Calculated properties

strontium calcium rhodium oxide (Sr3CaRhO6) (#167) was studied in DFT-r2SCAN, where its phonon band centre equals 288 cm⁻¹, its first-moment Debye temperature equals 552 K, its width of the widest forbidden frequency range between phonon bands equals 21 cm⁻¹, its zero-point energy (ZPE) equals 53.5 meV/atom and its c_v at 298 K equals 0.456 J/g·K.
Within r²SCAN+rVV10, magnesium gallium telluride (MgGa2Te4) (#82) is found to have an average vibrational frequency of the magnesium atoms of 227 cm⁻¹, an average vibrational frequency of the gallium atoms of 162 cm⁻¹ and an average vibrational frequency of the tellurium atoms of 103 cm⁻¹.